Simulation summary

crystal & symmetry & theory & result \\
\hline
Co5Ir4 & I4/mmm & r²SCAN & permittivity at 633 nm (ε1) -17; permittivity at 633 nm (ε2) 32 \\
RbZnAlAs2 & Cmme & HSE & calculated least direct gap 1.59 eV; calculated band gap with spin-orbit coupling 1.56 eV \\
Mg3RhPt2In3 & P-62m & r²SCAN & shear modulus 22.2 GPa; Young's modulus 61.0 GPa; Poisson ratio 0.37; density 9.03 g/cm³; hydrostatic bulk modulus 56.1 GPa; universal anisotropy index 7.4 \\
La11Co4In9 & P2/m & r²SCAN & magnetisation 0.021 T; spin polarisation at Fermi level 9 % \\
Ta2NbCo9 & R-3m & r²SCAN & sizes of spin moments (with spin-orbit coupling, Ta) 0.27 μB; sizes of spin moments (with spin-orbit coupling, Nb) 0.35 μB; net spin moment (with spin-orbit coupling) 5.65 μB per formula unit \\
Sr2SnGe2 & Cmmm & r²SCAN & permittivity at 633 nm (ε1) -0.37; permittivity at 633 nm (ε2) 13 \\
ordered Hf0.2Ti0.8Ru & P4/mmm & r²SCAN & absorption of a small sphere in water (400 to 700 nm) 6.8 μm²/μm³; absorption of a small sphere in water (700 to 1350 nm) 3.0 μm²/μm³ \\
Ti6VSb2 & P-62m & r²SCAN & electrons per atom (filled shells, Ti 3d) 3.0; band centre from the Fermi level (filled shells, Ti 3d) -1.49 eV; electrons per atom (filled shells, V 3d) 4.1; band centre from the Fermi level (filled shells, V 3d) -1.57 eV; electrons per atom (filled shells, Sb 5s) 1.5; band centre from the Fermi level (filled shells, Sb 5s) -10.49 eV \\